At the rev-vdW-DF2 level, SiH4_ad on the NiSi(111) facet terminated by both Ni and Si and already bearing Cl adatoms at an areal density of 6.9 nm⁻² (in-plane cell area 1.16 nm²) shows a nearest-neighbour Si_ads–Ni_surf distance of 2.84 angstrom, a nearest-neighbour H_ads–Ni_surf distance of 1.65 angstrom and a longest Si-H bond length in the adsorbate of 1.56 angstrom.